Simulation summary

Task: estimate the r2SCAN result for the (001) surface of Dy3CuO (Cmcm).
Answer: work function 2.87 eV

Q: What does r2SCAN give for the (101) surface of Ru2GeP (P21/m)?
A: The work function is 5.01 eV.

Q: What does r2SCAN give for the (321) surface of HoTl (#221)?
A: The work function is 3.54 eV.

Q: What does r2SCAN give for the (210) surface of HfGe (#62)?
A: The work function is 4.17 eV.

Task: estimate the r2SCAN result for the (122) surface of Pd4Cu5Al (#2).
Answer: work function 4.83 eV

Task: estimate the r2SCAN result for the (111) surface of Sr3Hg2 (#127).
Answer: work function 2.90 eV

Q: What does PBEsol give for the (10-17) surface of Ti4V3 (#166)?
A: The work function is 4.36 eV.

Q: What does r2SCAN give for the (01-12) surface of Hf6ON (#148)?
A: The work function is 3.80 eV.

Task: estimate the r2SCAN result for the (010) surface of DyTaN2 (#62).
Answer: work function 3.47 eV

Q: What does r2SCAN give for the (101) surface of TiTaAl6 (#123)?
A: The work function is 4.35 eV.

Q: What does r2SCAN give for the (010) surface of Ni5Ru2 (#15)?
A: The work function is 4.75 eV.

Task: estimate the r2SCAN result for the (111) surface of YCu2Si2 (#129).
Answer: work function 4.03 eV

Q: What does r2SCAN give for the (0001) surface of hexagonal close-packed Os?
A: The work function is 5.34 eV.
Experiment gives it a work function of 5.59 eV (single crystal, (0001) face).

Task: estimate the r2SCAN result for the (131) surface of Y3AsSe2 (C2/m).
Answer: work function 2.59 eV

Q: What does r2SCAN give for the (103) surface of SrRh2P2 (#139)?
A: The work function is 3.93 eV.

Task: estimate the r2SCAN+rVV10 result for the (210) surface of Li2HgBi (#225).
Answer: work function 3.83 eV

Task: estimate the r2SCAN+rVV10 result for the (131) surface of Pd5Te6 (#12).
Answer: work function 4.89 eV

Q: What does r2SCAN give for the (100) surface of Mn3Co4Si (I4/mmm)?
A: The work function is 4.55 eV.

Q: What does r2SCAN give for the (111) surface of NbMoB (#63)?
A: The work function is 4.49 eV.

Q: What does r2SCAN give for the (001) surface of La2Co2Ge2N (#12)?
A: The work function is 2.62 eV.

Q: What does r2SCAN+rVV10 give for the (103) surface of SrAg2Sn2 (I4/mmm)?
A: The work function is 3.91 eV.

Task: estimate the r2SCAN+rVV10 result for the (211) surface of In5Bi2Te (#140).
Answer: work function 4.25 eV

Task: estimate the r2SCAN+rVV10 result for the (0001) surface of Hf2Se (P63/mmc).
Answer: work function 4.97 eV

Task: estimate the r2SCAN result for the (012) surface of SrAu3In3 (#59).
Answer: work function 4.03 eV